First-principles data

Crystal, Symmetry, System, Functional, E(ε) − E(0) [meV atom⁻¹], Half-trace of the in-plane stress tensor (compression negative) [GPa]
HfZrSn2S8, C2/m, +1.2% biaxial strain in the (001) plane, SevenNet-l3i5 (machine-learned potential), 1.618, 0.866